First-principles data

| formula | symmetry | case | functional | remark | workfunction [eV] |
|---|---|---|---|---|---|
| NbWS4 | Cm | two-dimensional (2D) nanosheet, 1L | r2SCAN+D3(BJ) | - | 6.0 |
| Pd3Au2In2Sn(11-20) surface | R3m | film thickness 11.1 Å | GGA-PBEsol | - | 4.5 |
| HfPtPd2(001) surface | Cmcm | film thickness 4.6 Å | GGA-PBEsol | - | 5.0 |
| La2H5(110) surface | I41/amd | film thickness 5.8 Å | r²SCAN | - | 2.0 |
| Y8RuCu2 | - | (110) slab, ca. 10 Å thick, in the ordered crystal's own setting | r²SCAN | - | 3.0 |
| HfIrSn(110) surface | F-43m | film thickness 11.1 Å | r2SCAN+SOC | - | 4.2 |
| MgCdSSe | P4/mmm | (110) surface, 13.6 Å film | GGA-PBEsol | - | 4.9 |
| Pt3In8Ga(111) surface | Pm-3m | film thickness 11.1 Å | GGA-PBEsol | - | 4.1 |
| AsP | - | neutral missing As atom in a sheet, 32 atoms/cell | HSE | doubtful: a missing or small moment may come from starting with too little spin, or none | 5.6 |
| MgSn2(001) surface | C2/m | film thickness 8.6 Å | BLYP | doubtful | 3.7 |
| MgYPd4Sn2(11-20) surface | R-3m | film thickness 6.9 Å | GGA-PBEsol | - | 4.1 |
| Rh2CoSe6 | - | (100) film, about 9 Å thick (on the ordered crystal's own axes) | optB88-vdW | - | 5.1 |
| Sc3Pt2 | - | (10-10) slab, ~12 Å thick, outermost Pt replaced by Pd | r²SCAN | - | 3.7 |
| La4Ag3Sn(100) surface | I4/mmm | film thickness 13.5 Å | r²SCAN | - | 3.1 |
| VGa2Al8(001) surface | P-1 | film thickness 6.9 Å | DFT-LDA | - | 4.6 |
| cobalt digermanide (CoGe2) | - | (100) slab, ~7 Å thick, outermost Co replaced by Pt | r²SCAN | - | 4.8 |
| Co4PdNi(010) surface | Amm2 | film thickness 3.8 Å | GGA-PBEsol | - | 4.7 |
| TiNbMo(11-20) surface | P3m1 | film thickness 6.7 Å | r²SCAN | - | 4.6 |
| ordered PdTe0.5SeS0.5(100) surface | P21 | film thickness 18.3 Å | rev-vdW-DF2 | - | 4.4 |
| TiTaFeCo(110) surface | F-43m | film thickness 6.3 Å | r²SCAN | doubtful | 4.4 |
| IrRh(100) surface | Pmmn | film thickness 12.1 Å | HSE | - | 4.5 |
| BaMnFeAs2(100) surface | I-4m2 | film thickness 3.9 Å | GGA-PBEsol | - | 4.0 |
| IrCo2Ni(11-20) surface | P-6m2 | film thickness 3.9 Å | r²SCAN | - | 4.6 |
| Ca4La2As3O2(101) surface | I4/mmm | film thickness 4.4 Å | HSE | - | 2.3 |
| V3SiC(001) surface | Pnma | film thickness 16.7 Å | rev-vdW-DF2 | - | 4.4 |
| AgCu6(100) surface | Immm | film thickness 3.9 Å | DFT-LDA | doubtful | 4.5 |
| TaNb2Mo2Si10 | Fmmm | (010) surface, 8.0 Å film | r²SCAN | - | 4.3 |
| ZrTiSnS6 | - | Sb-on-S substitution (site 1 of 2) in a sheet, 1 in every 24 substituted | r²SCAN | doubtful | 5.7 |
| IrRh4In5(101) surface | P4/mmm | film thickness 12.2 Å | HSE | - | 3.8 |
| Sr2CaMg3(110) surface | P4/mmm | film thickness 8.6 Å | HSEsol | - | 3.0 |
| BaFeSi3 | - | (100) slab, approximately 8 Å thick, indexed in the ordered unit cell, with Cu on the outermost Fe sites | GGA-PBEsol | - | 3.3 |
| BaPdZnAl(11-20) surface | R3m | film thickness 8.7 Å | DFT-LDA | - | 2.9 |